Crystal; Symmetry; Functional; Magnetic moment per atom [μ_B/atom]
Hf3Ni4As4; Immm, No. 71; r²SCAN; 0.00